Within LDA+U, Na2Li2NpO5 [Cm] is found to have a maximum local spin moment of 0.968 Bohr magnetons.